DFT results

[r2SCAN+rVV10//rev-vdW-DF2] AlHI2* → AlI2* + H* on Cu(111) (remark: the same calculation in rev-vdW-DF2 missed its lab check): activation barrier from the adsorbed reactant = 0.31 eV, energy of the transition state relative to the gas-phase reactant = -2.44 eV